DFT results

Calculations on the exchange reaction SiCl(CH<sub>3</sub>)<sub>3</sub>(g) + GeH<sub>4</sub>(g) → SiH(CH<sub>3</sub>)<sub>3</sub>(g) + GeH<sub>3</sub>Cl(g) with transition-state theory with Eckart tunneling on ωB97M-V//ωB97X-D3(BJ) (remark: not checked against measurements) yield a log10 k<sub>HPL</sub> at 100 °C (k in cm³/molecule/s) of -42.8, a log10 k<sub>HPL</sub> at 200 °C (k in cm³/molecule/s) of -36.5, a log10 k<sub>HPL</sub> at 300 °C (k in cm³/molecule/s) of -32.3 and a log10 k<sub>HPL</sub> at 400 °C (k in cm³/molecule/s) of -29.4. With RPBE//rev-vdW-DF2, we obtain for the reaction AlH2(dmap)* → AlH2* + dmap* on Al-terminated NiAl(100) (dmap: 1-dimethylamino-2-propoxide) (remark: this method puts whole depositions too far uphill) an energy change of the surface reaction, each species adsorbed on its own of 0.39 eV. Calculations on [PbBr(H<sub>2</sub>O)<sub>4</sub>]+ in water (roughly square pyramidal, singlet) with ωB97M-V/SMD//B3LYP-D4 with no outer waters yield a HOMO level of -9.398 eV, an energy of the lowest unoccupied molecular orbital (which may be diffuse) of 0.502 eV, a ΔG<sub>solv</sub> (implicit solvent) of -385.1 kJ mol⁻¹ and a magnitude of the dipole moment with the center of mass as origin of 16.72 D. Calculations on the second transition state in the aqueous cleavage of the B-O bond of B(OH)2-OSi(OH)3 (a cluster model of borosilicate glass) by F⁻ (2 further explicit waters, etchant at 1 mol/L, associative path; at this point: B-O breaks) with ωB97M-V/SMD//B3LYP-D4 yield a WBI(B–O_leaving) of 0.14, an IAO net charge q(B) of the central atom of 1.00 e and an IAO charge on the leaving O of -1.09 e. With LAK on r²SCAN geometries, we obtain for a Zn atom (bonded to 4 O at 1.91 to 2.02 Å) in amorphous ternary oxide containing gallium and zinc in a mole ratio of 5 to 1 (quenched, defect-free, sample ID 5) (remark: such values missed their lab check; a learned potential made the glass) a C_Q (e²qQ/h) of ⁶⁷Zn of 19.6 MHz. Calculations on the elementary step cyclo[CCHCHCHCHCH]* → cyclo[CCCHCHCHCH]* + H* on the Rh(100) surface with harmonic transition-state theory on optB88-vdW//rev-vdW-DF2 (remark: the same calculation in rev-vdW-DF2 missed its lab check on barriers) yield a log10 of the forward rate coefficient in s⁻¹ at 200 °C of 9.2, a log10 of the forward rate coefficient in s⁻¹ at 300 °C of 9.9, a log10 of the forward rate coefficient in s⁻¹ at 400 °C of 10.5 and a log₁₀(k_−1/s⁻¹), reverse step, per site with θ = 1 for each reacting adsorbate, T = 300 °C of 7.9. Calculations on the aqueous oxidation of the Al-As bond of Al(OH)2(H2O)-AsH2 (a cluster model of AlAs) by H2O2 (3 further explicit waters, etchant at 1 mol/L, multistep oxidation) with PBE0-D3(BJ)/SMD//B3LYP-D4 (remark: this method missed its lab check; the change with temperature is unreliable; the metal has fewer neighbors than in many solids, so may react far more easily than its film; the metal may hold too few waters; ωB97M-V's barriers on metals are below measured ones) yield a lg(k/s⁻¹) per bond from Eyring theory at 80 °C and c(etchant) = 1 mol/L of 5.5. With DFT-r2SCAN, we obtain for an extra Co atom in amorphous GeSe (charge 0, mean over cells) (remark: a learned potential made the glass; an electronic state is unsure; charge or spin leaves the guest in some cells) a Bader charge of Co at the migration saddle point of 0.60 e, a net spin moment at the migration saddle point of 2 μ_B, a shortest interatomic distance to Co at the migration transition state of 2.35 Å and a host strain energy at the saddle point of the hop of 1.27 eV. With LAK ΔSCF on r²SCAN geometries, we obtain for an In atom (neighbours O at 2.12, 2.14, 2.15, 2.26 and 2.29 Å; H at 1.87 Å; nearest metal Zn at 2.86 Å; 1.87 Å from the defect) at an O vacancy holding one H (charge -1; as H on metal; the missing O was bonded to 3 In and 1 Zn; nearest metals In at 1.8 Å, In at 2.1 Å, Zn at 2.2 Å, In at 2.3 Å and Ga at 3.2 Å) in amorphous InGaZnO_x (In/Ga/Zn molar ratio 2/1/1) (remark: not checked against measurements; a learned potential made the glass; it may ionize in a larger cell; metals trap two of the electrons, and in HSE06 such forms are almost never as stable as charge +1; without the cell's charged background, about 0.2 eV higher per unit of positive charge) a ΔBE(In 3d) relative to the In mean in the defect-free film of -0.58 eV. With TASK on r²SCAN geometries, we obtain for In<sub>2</sub>O<sub>3</sub> (cubic, Ia-3) with 4.17% Br occupancy of the O sublattice (1.9×10²¹ cm⁻³) (neutral dopants on a regular lattice, r2SCAN cell of the dopant-free crystal, SOC off) (remark: the same calculation in HSE06 missed its lab check) a calculated ΔE<sub>g</sub> on doping (host-like band edges) of -0.057 eV. With rev-vdW-DF2, we obtain for Al(CH3CH(CH2)CH3)3 adsorbed on Al-terminated RuAl(100) precovered with 1.9 tmm per nm² (1.61 nm² cell, tmm: trimethylenemethane) a net charge of the adsorbed species by Bader analysis of -0.09 e, an adsorption-induced work function shift Δφ of -0.29 eV and a wavenumber of the stiffest harmonic adsorbate mode of 3005 1/cm. Calculations on V_Ge near the interface of SiO<sub>2</sub> on a strain-relaxed Si<sub>0.25</sub>Ge<sub>0.75</sub>(001) substrate (z = 2.1 Å into Si<sub>0.25</sub>Ge<sub>0.75</sub>, with z = 0 at interface 2, site surrounded by 2 Ge and 2 Si nearest neighbours) with DFT-HSE06 (remark: one site in one model; the carrier is trapped on other atoms nearby; not converged with the cell's size; this method missed its lab check) yield a vertical transition level relative to the valence band maximum of Si<sub>0.25</sub>Ge<sub>0.75</sub>, q = -1 → -2 of 0.77 eV, a reorganisation energy released in charge state -2 after vertical charge transition from -1 of 0.23 eV, a vertical transition level relative to the valence band maximum of Si<sub>0.25</sub>Ge<sub>0.75</sub>, q = -2 → -1 of 0.37 eV, a reorganisation energy released in charge state -1 after vertical charge transition from -2 of 0.17 eV and a total mass-weighted displacement, -1/-2 of 3.3 amu^½ Å. With DFT-r2SCAN, we obtain for a Ga atom (neighbours O at 1.85, 1.93, 1.97 and 1.98 Å; nearest metal Ga at 2.68 Å; 2.09 Å from the defect) at an O vacancy holding one H (charge 0; as H on metal; the missing O was bonded to 4 Ga; nearest metals Ga at 1.7 Å, Ga at 2.0 Å, Ga at 2.1 Å, Ga at 2.1 Å and Ga at 3.3 Å) in amorphous ternary oxide containing indium and gallium in a mole ratio of 1 to 2 (remark: not checked against measurements; a learned potential made the glass; this method's Ga and In couplings were 30 to 70% too small in two measured radicals; the isotropic part lacks core polarization; this form is never the stable one in HSE06) an A<sub>iso</sub>(⁶⁹Ga) of 779 MHz, a ⁶⁹Ga principal hyperfine coupling (smallest in magnitude) of 734 MHz, a ⁶⁹Ga HFC tensor principal value of intermediate magnitude of 738 MHz and a principal ⁶⁹Ga HFCC (largest in magnitude) of 865 MHz. With r²SCAN+rVV10 on rescaled rev-vdW-DF2 geometries, we obtain for oxygen diffusion from below toward the Ir(111) surface (adsorbed oxygen at 15.5 atoms per nm² (9 per cell), only the most loosely bound atom below the surface, moving from its most favorable site between 2.15 and 4.3 Å deep to the most favorable one at most 2.15 Å deep) (remark: not checked against measurements; a lower route may have been missed; the saddle leads to a state with a displaced host atom) an E<sub>a</sub> (overall, without ZPE) of 2.51 eV. Calculations on the reaction HF* → F* + H* on Al/Cu-terminated θ-CuAl2(101) with rev-vdW-DF2 (remark: not checked against measurements) yield an energy change of the surface reaction, each species adsorbed on its own of -1.54 eV. Calculations on an ordered monolayer of the carboxylic acid C5H10O2 (R-COOH → RCOO* + H*, R = butyl, H* on a surface anion) on bare hexagonal La2O3(0001) (4.99 molecules per nm², 2 per cell) with BEEF-vdW on rev-vdW-DF2 geometries (remark: not checked against measurements; includes a rearrangement of the surface) yield a SAM formation energy per molecule vs the unfunctionalized surface and gas-phase precursor (negative if exothermic) of -1.53 eV. Calculations on the reaction Co(tmeda)Cl2* → Co(tmeda)Cl* + Cl* on Co/Si-terminated CoSi(100) precovered with 10.2 H per nm² (1.56 nm² cell, tmeda: tetramethylethylenediamine) with RPBE//rev-vdW-DF2 (remark: the clean surface was searched harder than the layer; it binds differently on the clean surface; the top lies below the separated reactants or products) yield a coverage-induced shift of the transition-state energy from its clean-surface value, both relative to the gas phase of 1.81 eV. Calculations on the gas-phase ligand exchange MoHCp(CO)3 + AlCl3 → MoHCl(CO)3 + AlCpCl2 with transition-state theory with Eckart tunneling on r²SCAN-D4//ωB97X-D3(BJ) (remark: not checked against measurements; in ωB97M-V at 300 °C it's limited by the products' separation, so only an upper bound) yield a log10 k<sub>HPL</sub> at 100 °C (k in cm³/molecule/s) of -31.5, a log10 k<sub>HPL</sub> at 200 °C (k in cm³/molecule/s) of -26.4, a log10 k<sub>HPL</sub> at 300 °C (k in cm³/molecule/s) of -23.1 and a log10 k<sub>HPL</sub> at 400 °C (k in cm³/molecule/s) of -20.9. With HSE06 on r²SCAN geometries, we obtain for an O atom (bonded to 1 In and 3 Zn; 2.88 Å from the defect) at an O vacancy (charge +2; the missing O was bonded to 4 Zn; nearest metals Zn at 2.0 Å, Zn at 2.1 Å, Zn at 2.3 Å, Zn at 2.5 Å and Zn at 3.5 Å) in amorphous In-Zn oxide (In:Zn = 1:2) (remark: such values missed their lab check; a learned potential made the glass; includes a lasting rearrangement of the glass) a ¹⁷O quadrupole coupling C_Q (eQV_zz/h) of 1.82 MHz. Calculations on a threefold-coordinated Ga atom with one dangling bond and three N neighbours, near the interface between SiO<sub>2</sub> and the polar faces of GaN (0.7 Å into the GaN from interface 1, the Ga face, (0001), of GaN against SiO2, total charge 0, reaction: among the atoms of Ga-H + HCl, a step that breaks Ga-H and O-H and forms Ga-Cl and H-H) with DFT-HSE06 (remark: one path at one site in one model; a more direct path may be much lower; not checked against measurements) yield a forward energy barrier of 0.45 eV and a reverse activation energy of 0.54 eV. With DFT-r2SCAN, we obtain for Ge_Ta in a-Ta<sub>39</sub>Al<sub>14</sub>N<sub>47</sub> (averaged over sites) (remark: not checked against measurements; a learned potential made the glass) a site-substitution energy against elemental bulk Ge and Ta of 2.51 eV. Calculations on the reaction Si-O-H* + AlMe3 → Si-O-AlMe2* + CH4 (next cycle's ligand exchange; following O-H* + SiCl4 → O-SiCl3* + HCl and then O-SiCl3* + H2O → O-SiCl2(OH)* + HCl and then O-SiCl2(OH)* + H2O → O-SiCl(OH)2* + HCl and then O-SiCl(OH)2* + H2O → O-Si(OH)3* + HCl; the grafted Si is bonded to one O of the surface) on α-cristobalite SiO<sub>2</sub>(101) surface with 4.9 single silanol groups/nm² (periodic cell with a 1.63 nm² cross section) with r²SCAN+rVV10 yield a highest occupied level of the slab relative to the vacuum level before the reaction of -7.95 eV, an E<sub>LUMO</sub> of the slab vs. vacuum (before the step) of -1.39 eV and a Δμ<sub>z</sub> per cell at the TS relative to the surface before reaction (z along the outward normal) of 0.01 e Å. Calculations on the reaction O-H* + TaF5 → O-TaF4* + HF (first ligand exchange) on monoclinic HfO<sub>2</sub>(-111) bearing 2.3 terminal OH and 2.3 bridging OH per nm² (hydroxylated) (periodic cell with a 1.31 nm² cross section) with HSE06-D3(BJ)//r²SCAN+rVV10 (remark: r2SCAN+rVV10 missed its lab check on barriers; a higher saddle may lie on the way; a lower path may exist) yield an activation energy from the adsorbed state of 1.25 eV, a barrier height measured from the separated reactants of -2.42 eV, a reverse activation energy from an intermediate of 0.73 eV and a maximum rise in energy from any state to a later one on the full reaction and desorption profile of 1.76 eV. Calculations on INT1 on the aqueous pathway for HF<sub>2</sub>⁻ scission of the Si–Si bond of the silicon model cluster Si(OH)<sub>3</sub>–Si(SiH<sub>3</sub>)<sub>3</sub> (3 further explicit waters, etchant at 1 mol/L, associative path; at this point: adduct) with B3LYP-D4/C-PCM yield an interatomic distance r(Si-Si) for the bond to the departing group of 2.359 Å, a new Si–F bond length of 1.767 Å and an angle between the newly formed bond and the leaving-group bond of 88 deg. Calculations on intact adsorbed acetylacetone (enol) on fluorinated anatase TiO<sub>2</sub> (101) with 5.2 terminal F per nm² plus 5.2 bridging F per nm² (areal coverage of 0.86 per square nanometer) with r²SCAN on r²SCAN+rVV10 geometries (remark: a bond of the surface opens) yield a ΔVL on adsorption with respect to the adsorbate-free substrate of -1.82 eV. With HSE06 on r²SCAN geometries, we obtain for Br-doped cubic ZnS (F-43m) with 3.12% of the S sites substituted (8.0×10²⁰ cm⁻³) (neutral dopants on a regular lattice, r2SCAN cell of the dopant-free crystal, SOC off) (remark: this method missed its lab check; the sampled k-points may miss some valleys) an increase in the optical gap ΔE<sub>g</sub>,opt (undoped host, equal electron density in jellium) of 1.065 eV, a Drude effective mass of the pure host with as many conduction electrons on a homogeneous positive background of 0.419 m₀ and a bare plasma frequency ω<sub>p</sub> of the dopant-free host with equally many electrons in jellium of 1.62 eV. Calculations on the band of the symmetric Si-N stretch of N bonded to Hf and two Si (mixed with the Si-N stretch of NH bonded to Hf and Si; one mode per cell) at the reacting site after the step N-H* + N-Hf(NH2)3* → (N)2Hf(NH2)2* + NH3 (earlier: HfCl4 binds at N-H and loses Cl as HCl, then NH3 replaces the grafted group's Cl with NH2, releasing HCl (three times)) on (0001) surface of β-Si<sub>3</sub>N<sub>4</sub> bearing 6.0 NH<sub>2</sub> and 6.0 NH per square nanometer (lateral cell size 1.5 nm²) with r²SCAN+rVV10 (remark: not checked against measurements; the product may have lower forms) yield an infrared intensity I<sub>⊥</sub> (per cell, field perpendicular to the surface plane) of 6.2 km/mol. Calculations on the tetragonal polymorph of HfO<sub>2</sub> (P42/nmc) with cerium replacing 12.5% of the host cations (in-plane lattice fixed to the polar phase's (111) plane at 0% biaxial strain, most stable orientation of this phase, one Hf<sub>28</sub>Ce<sub>4</sub>O<sub>64</sub> special quasirandom structure) with HSE06 on r²SCAN+rVV10 geometries (remark: the same calculation in r2SCAN+rVV10 missed its lab check; the tetragonal cell is distorted, and is tetragonal only on average) yield an energy difference from the polar Pca2_1 film, E − E<sub>film</sub>(Pca2_1) of 47.9 meV per formula unit. Calculations on Ga on Mg's site next to a vacancy of Mg in MgO (Fm-3m) (charge +1, spin 1, about C2v symmetry, nucleus: O with 5 Mg at 2.02 to 2.06 Å, 3.06 Å from the atom with the most spin, mean of 2 alike) with r²SCAN on HSE06 geometries (remark: in a test radical the isotropic part was over 25% off the all-electron value) yield a ¹⁷O hyperfine coupling (A<sub>xx</sub> + A<sub>yy</sub> + A<sub>zz</sub>)/3 of -6.12 MHz and a ¹⁷O anisotropic hfi parameter (A∥ − a)/2 of -4.03 MHz. With r²SCAN ΔSCF on r²SCAN+rVV10 geometries, we obtain for a surface Ga atom (bonded to 3 O, and to Cl of the adsorbate; 0.2 Å below the adsorbate-free surface's top heavy atom) beside reacted HCl (split into Cl (on Ga) and H (on O)) on bare β-Ga2O3(010) (coverage 0.73 per nm²) (remark: its lab check passed, but had no case like this; the surface is metastable, as it has a lower form; other products may be lower) a Ga 2p3/2 binding energy shift relative to the substrate peak of 0.00 eV, a Ga 2p3/2 initial-state shift vs. the substrate line of 0.04 eV and a final-state component of the Ga 2p3/2 CLS (referenced to the substrate line) of -0.04 eV. Calculations on the reaction Ru(C6H6)(chd)* + O* → Ru(cyclo[CH2CHCHCHCHCH])(C6H6)* + OH* on Ru(10-11) (chd: 1,3-cyclohexadiene) with rev-vdW-DF2 (remark: this method puts whole depositions too far uphill; an adsorbate's ring lies on the surface, and has nearly left its metal) yield an energy change of the surface reaction, each species adsorbed on its own of -2.98 eV. Calculations on Nb at the coincidence interface of Cu(111) with N-terminated TiN(111) (substituting on the most open Cu site, one solute atom per 0.66 nm², matched at 4:3 surface cells, rotated by 30°, TiN strained by -2.4% and -2.4%) with DFT-r2SCAN (remark: not checked against measurements; an idealized interface, with no sites tried inside the TiN; may depend strongly on the coverage; the two sides sheared, so it depends on the coverage) yield an impurity segregation energy with respect to the substitutional position in bulk Cu (negative = attractive) of -0.01 eV.